- Sr2PtCu3Sn4 (space group P-4m2): r2SCAN width of the hyperbolic frequency range 0.00 eV, average interband ε₂ between 800 and 2500 nm 33
- KTl2InBr6 (space group R-3): r²SCAN+rVV10 shifted to the HSE06 gap long-wavelength refractive index 1.94, high-frequency dielectric constant 3.77, index of refraction at 589 nm 2.01, birefringence in the long-wavelength limit 0.016, birefringence (λ = 589 nm) 0.018, reciprocal dispersive power 20